DFT results

La2PdAs (Cmcm)
functional: vdW-DF-cx
electronic DOS in a window of about ±0.2 eV centered on the Fermi energy: 0.641 states/eV per atom